{"formula": "tungsten dichloride dioxide (WO2Cl2)", "sg": "Pmc21, orthorhombic", "case": "2D form, 2-layer", "xc": "rev-vdW-DF2", "mean distance to the nearest neighbour [Å]": 1.997, "height between the outermost atoms [Å]": 12.62, "mean spacing of the layers [Å]": 8.056}